DFT results

Q: What does r2SCAN ΔSCF on r2SCAN+rVV10 geometries give for a surface Zr atom (bonded to 5 O, and to I of the adsorbate; 0.8 Å below the adsorbate-free surface's top heavy atom) beside reacted TiI4 (split into I3Ti (on O and Zr) and I (on Zr)) on clean m-ZrO2(-111) (adsorbate coverage of 0.75 per nm²) (remark: its lab check passed, but had no case like this; its calibration, in a metal, may not carry over; other products may be lower; less sure for a transition metal in a compound)?
A: The core-level Zr 3d5/2 binding energy (from the vacuum level of the adsorbate-free surface, calibrated to one measured line) is 186.58 eV.